corundum (Al₂O₃), copper interstitial paired with substitutional calcium on the aluminum site, charge +2, spin 1, about C1 symmetry, nucleus: O with 4 Al at 1.90 to 2.13 Å and 1 Cu at 1.92 Å, 1.92 Å from the atom with the most spin / r2SCAN on HSE06 geometries (remark: the sign means little, as η is near 1) / ¹⁷O NQCC: -3.38 MHz